First-principles data

| Compound | System | Method | Remark | Result |
|---|---|---|---|---|
| non-crystalline In-Ga oxide of metal composition In:Ga = 2:1 | O atom (bonded to 3 In and 1 Ga at 2.08 to 2.15 Å), quenched sample no. 8, free of defects | LAK on r²SCAN geometries | such values missed their lab check; a learned potential made the glass | nuclear quadrupole coupling constant C_Q of ¹⁷O -2.46 MHz |
| non-crystalline In-Zn oxide of metal composition In:Zn = 1:2 | O atom (of a hydroxyl; neighbours In at 2.17 Å (which has 5 O), In at 2.33 Å (6 O), In at 2.34 Å (5 O); H at 0.970 Å; 0.97 Å from the defect) at interstitial H (charge +1; as a hydroxyl; nearest metals In at 2.5 Å, In at 2.5 Å, In at 2.6 Å, In at 2.7 Å and In at 3.5 Å) | LAK on r²SCAN geometries | such values missed their lab check; a learned potential made the glass; includes a lasting rearrangement of the glass | nuclear quadrupole coupling constant C_Q of ¹⁷O -5.63 MHz; quadrupolar asymmetry 0.22 |